Simulation summary

Calculations on LiRhSeS in P3m1 (carriers: holes) with PBEsol, with HSE06's band energies yield an acoustic phonons' share of the holes' resistance, to the nearest 5% of 0.0 % and a holes' density-of-states mass on HSE06's bands of 2.45 mₑ.